Simulation summary

With LAK on r²SCAN geometries, we obtain for an O atom (bonded to 3 In and 1 Zn; 3.44 Å from the defect) at interstitial H (charge +1; as a hydroxyl; nearest metals Ga at 2.5 Å, In at 2.6 Å, In at 2.7 Å, In at 2.9 Å and Ga at 2.9 Å) in InGaZnO4 in the amorphous phase (remark: such values missed their lab check; a learned potential made the glass; includes a lasting rearrangement of the glass) a C_Q(¹⁷O) of -1.47 MHz.